With r2SCAN+rVV10, we obtain for the reaction O-H* + Hf(NEtMe)4 → O-Hf(NEtMe)3* + HNEtMe (first ligand exchange) on hydroxylated m-HfO$_{2}$($\bar{1}$11) slab carrying 2.3 terminal OH, 2.3 bridging OH and 2.3 H$_{2}$O per square nanometre (1.31 nm² cell) (remark: other bonds change too) a post-reaction bond distance R(Hf-O) of the newly formed bond of 1.90 angstrom.